Computed values

Within rev-vdW-DF2, the reaction Cu(P(CH3)3)(acac)* → Cu(P(CH3)3)* + acac* on Al-terminated θ-CuAl2(001) (acac: acetylacetonate) (remark: this method missed its lab check; a bond is so stretched that an adsorbate may be little more than its pieces; the barrier may be too low, as DFT didn't follow the whole path) is found to have an energy barrier for the surface reaction from the adsorbed initial state of 0.18 eV.
Within r²SCAN+rVV10//rev-vdW-DF2, the reaction CH3OH* → CH3O* + H* on Mo(110) precovered with 2.3 (Cp) per nm² (1.75 nm² cell) (remark: the same calculation in rev-vdW-DF2 missed its lab check on clean surfaces' barriers; the barrier may be too high, as the path starts above the reactants' lowest state) is found to have an energy barrier for the surface reaction from the adsorbed initial state of 0.41 eV and an E_TS − E(separately adsorbed products) of 2.08 eV.
Re3B [Cmcm, orthorhombic] (r2SCAN-optimized geometry with lattice parameters a < c < b) was studied in PBEsol + Boltzmann transport with a constant mean free path (remark: the same calculation in r2SCAN missed its lab check; so anisotropic that a polycrystal's value can lie far from the mean), where its ordinary low-field Hall coefficient R_H for B ∥ a at 295 K (negative for electrons) equals -1.94 ×10⁻¹⁰ m³/C, its low-field ordinary Hall constant at 295 K for a field applied along the b direction (positive if hole-like) equals -0.006 ×10⁻¹⁰ m³/C, its low-field ordinary Hall coefficient R_H at 295 K for B ∥ c equals -1.59 ×10⁻¹⁰ m³/C and its ordinary ⟨R_H⟩ (295 K, B → 0, orientation average) equals -1.18 ×10⁻¹⁰ m³/C.
one Ag atom on suspended single-layer 1T-HfSe2 with a closest-spaced pair of V_Se, one per face was studied in HSE06+rVV10 on r²SCAN+rVV10 geometries (remark: the same calculation in r2SCAN+rVV10 missed its lab check; the empty opening is metastable), where its adsorption energy at the most stable site, relative to the isolated atom (positive = bound) equals 3.05 eV, its E_TS − E_free atom for penetration through the sheet equals -1.98 eV, its energy of the lowest-energy site referenced to the adatom on the pristine sheet equals -1.63 eV and its energy of the penetration transition state referenced to the adatom on the pristine sheet equals -0.56 eV.
Within ωB97M-V//ωB97X-D3(BJ), the gas-phase dissociative ionization e⁻ + RuMe3 → RuMe2 + CH3⁺ + 2 e⁻ (remark: not checked against measurements) is found to have a thermodynamic threshold energy at 0 K of 12.14 eV.
Within HSE, wurtzite-type GaN with gadolinium substituted on 50% of the cation sites (cell and ions relaxed to zero stress, single Ga24Gd24N48 SQS cell) (remark: the same calculation in r2SCAN+rVV10 missed its lab check) is found to have an ε_xx^∞ (x ⊥ c) of 5.83 and an ion-clamped dielectric constant parallel to c of 5.95.
wurtzite-type Al0.75Sc0.25N with yttrium substituted on 4.17% of the cation sites (cell and ions relaxed to zero stress, single Al34Sc12Y2N48 SQS cell) was studied in r²SCAN+rVV10, where its volume per cation equals 22.97 Å³, its lattice constant ratio (c/a) equals 1.546 and its ⟨u⟩ equals 0.3923.
The etch reaction HfF4(s) + HI(g) → HfF3I(g) + HF(g) of bulk HfF4 [C2/c] was studied in r²SCAN+rVV10, where its overall ΔE per removed atom equals 3.04 eV.